* Hf2Ti2Se5Te3 in Pm, sheet, 3 layers: r²SCAN+D3(BJ) near-Fermi-level density of states (DOS, window half-width ≈ 0.2 eV) 0.256 states/eV per atom
* MnBSi(010) slab in P2₁/m, 4.3 Å slab: PBEsol+SOC near-Fermi-level density of states (DOS, window half-width ≈ 0.2 eV) 0.497 states/eV per atom, highest spin magnetic moment among all atomic sites 2.147 μB, largest magnitude of the atomic orbital moment μL 0.023 μB
* Al₅Fe₃(110) slab in P4/mmm, 6.2 Å slab: r²SCAN (remark: doubtful) near-Fermi-level density of states (DOS, window half-width ≈ 0.2 eV) 0.405 states/eV per atom, electron spin polarization in an energy window around EF -31.58 %, highest spin magnetic moment among all atomic sites 2.591 μB
* AlRu₃Ti₂(101) slab in P4/mmm, 8.6 Å slab: N12 near-Fermi-level density of states (DOS, window half-width ≈ 0.2 eV) 0.482 states/eV per atom
* NbHf₂C₃(101̄0) slab in P3̄m1, 11.1 Å slab: r²SCAN near-Fermi-level density of states (DOS, window half-width ≈ 0.2 eV) 0.256 states/eV per atom
* In₃CoSc₃Ge₂(101̄0) slab in P6̄2m, 6.1 Å slab: HSE near-Fermi-level density of states (DOS, window half-width ≈ 0.2 eV) 0.389 states/eV per atom
* IrPdSi2 in P21/m, (110) surface, 8.8 Å film: r²SCAN+SOC near-Fermi-level density of states (DOS, window half-width ≈ 0.2 eV) 0.393 states/eV per atom
* columbium(101̄0) slab in P6₃/mmc, 14.1 Å slab: r²SCAN near-Fermi-level density of states (DOS, window half-width ≈ 0.2 eV) 0.990 states/eV per atom
* titanium digermanide, (0001) film, t ≈ 11 Å, outermost Ti atoms replaced with Hf: GGA-PBEsol near-Fermi-level density of states (DOS, window half-width ≈ 0.2 eV) 0.477 states/eV per atom
* Hf₅Se₆Te₄ in Cm, sheet, 2L: vdW-DF2 near-Fermi-level density of states (DOS, window half-width ≈ 0.2 eV) 0.124 states/eV per atom
* TiHf₂Mg₂(110) slab in I4/mmm, 4.2 Å slab: r²SCAN near-Fermi-level density of states (DOS, window half-width ≈ 0.2 eV) 1.129 states/eV per atom
* Al₂Ag₂Co(112̄0) slab in R3m, 8.4 Å slab: GGA-PBEsol near-Fermi-level density of states (DOS, window half-width ≈ 0.2 eV) 0.648 states/eV per atom, electron spin polarization in an energy window around EF -36.62 %, highest spin magnetic moment among all atomic sites 1.415 μB